Computed values

Within GAM, monoclinic VNi5 in C2/m, No. 12 is found to have a density of electronic states g(E) within roughly 0.2 eV on either side of the Fermi level of 1.086 states/eV per atom.

trigonal Nb3Si5C8 in P3m1, No. 156 (at 2 GPa) was studied in TASK, where its density of electronic states g(E) within roughly 0.4 eV on either side of the Fermi level equals 0.302 states/eV per atom.

Experiment gives unstrained YSe (Fm-3m) a band gap of 0 eV (a metal, no gap). Within M06-SX, B1 yttrium monoselenide (+0.8% uniaxial strain along [001]) is found to have a calculated band-gap energy of 0.00 eV.

trigonal Li2CdSTe in P3m1, No. 156 was studied in r2SCAN meta-GGA, where its hole effective mass (harmonic mean over directions) equals 0.380 mₑ.